Simulation summary

| Compound | Symmetry | Functional | Theoretical density [g/cm3] | Formation energy with respect to competing phases [meV per atom] | D(E_F) [per eV per atom] |
|---|---|---|---|---|---|
| PbAc₂MnO₆ | Fm3̄m | r2SCAN+U | 9.30 | 238 | 0.05 |